- CuKO in I4/mmm, -3% biaxial strain parallel to (001): SevenNet-l3i5 (machine-learned potential) strain energy per atom 9.344 meV atom⁻¹, half-trace of the in-plane stress tensor (compression negative) -2.592 GPa
- Al3Ru2 in I4/mmm, -2% [100] uniaxial strain: PET-OMat-S (machine-learned potential) strain energy per atom 4.034 meV atom⁻¹, uniaxial normal stress (compression negative) -4.700 GPa
- Al2B3N5 in Imm2, +2% biaxial strain in the (001) plane, other dimensions held: DFT (PBEsol) strain energy per atom 11.51 meV atom⁻¹, half-trace of the in-plane stress tensor (compression negative) 12.06 GPa
- 4H-zinc sulfide, -1% [11-20] uniaxial strain: PET-MAD-S 1.6 (machine-learned potential) strain energy per atom 0.642 meV atom⁻¹, uniaxial normal stress (compression negative) -1.000 GPa
- GaIn2N3 in P-3m1, -2% biaxial strain parallel to (0001): GFN1-xTB (tight binding) strain energy per atom 6.862 meV atom⁻¹, half-trace of the in-plane stress tensor (compression negative) -4.448 GPa
- Hg2Zn3S2Te3 in Imm2, +2% uniaxial strain along [100], other dimensions held: Stillinger-Weber (force field) strain energy per atom 3.070 meV atom⁻¹, uniaxial normal stress (compression negative) 1.758 GPa
- antiperovskite Sr3PbO in Pm-3m, +2% biaxial strain in the (110) plane, other dimensions held: AM05 strain energy per atom 7.470 meV atom⁻¹, half-trace of the in-plane stress tensor (compression negative) 2.114 GPa
- GaIn4As3Sb2 in R3m, +1.5% biaxial strain parallel to (11-20): DFT (PBEsol) strain energy per atom 3.653 meV atom⁻¹, half-trace of the in-plane stress tensor (compression negative) 1.304 GPa